DFT results

[r2SCAN] Cu3Ag2Zn4 (C2/m): wavelength of the reflectance dip = 410 nm, minimum reflectance of the dip = 54 %